| Compound | Symmetry | Method | Mean atoms-in-molecules (AIM) charge on Ba [e] | Mean atoms-in-molecules (AIM) charge on In [e] | Mean atoms-in-molecules (AIM) charge on Te [e] |
|---|---|---|---|---|---|
| BaIn2Te4 | Cccm | r²SCAN+rVV10 | 1.45 | 0.83 | -0.78 |